Calculated properties

| Formula | Symmetry | Case | Method | Remark | Result | expt. |
|---|---|---|---|---|---|---|
| Ag3La20LiS32 | No. 82 | - | r²SCANh | - | total magnetic moment per atom 0.00 μ_B/atom | - |
| Ni2PtSi | I4/mcm | - | r²SCAN | - | modulus of rigidity 89 GPa; E-modulus 238 GPa | - |
| CsHgSe3Y | No. 63 | (010) surface plane | r²SCAN+rVV10 | about 1.9 eV more on a face of like energy | CBM depth below vacuum (semi-local functional) 1.25 eV; depth of the valence band maximum below the vacuum level in semilocal DFT 3.09 eV | - |
| Ba7O72SrTe8W16 | No. 8 | - | HSE06 | - | calculated E_gap 4.26 eV | - |
| Mn2Fe4GeSi | R-3m | (11-20) surface | r²SCAN | - | E_vac − EF 4.45 eV | - |
| bcc niobium | - | (100) surface plane | r²SCAN | - | surface formation energy 2.43 J/m2 | Nb (Im-3m): mean surface energy 2.1 J/m² (high temperature, near melting point) |
| Ge2K2O7Zr | No. 15 | - | r²SCAN | - | mass density 4.08 g/cm3; decomposition energy (negative if stable) -43 meV per atom; cohesive energy 5.35 eV atom⁻¹ | - |
| Al5Co | No. 140 | - | PBEsol | - | total magnetic moment per atom 0.00 μ_B/atom | - |